Simulation summary

r2SCAN+rVV10 gives cubic CuLiTe (F-43m) a cell volume per atom of 19 Å³ per atom.
r²SCAN gives monoclinic Mo9Si (P2/m) (spin-unpolarized) a cell volume per atom of 15 Å³ per atom.
r²SCAN predicts that KWN2 (I-42d) has a cell volume per atom of 19 Å³ per atom.
r2SCAN+rVV10 gives orthorhombic AcS3Sb (P2_12_12_1) a cell volume per atom of 27 Å³ per atom.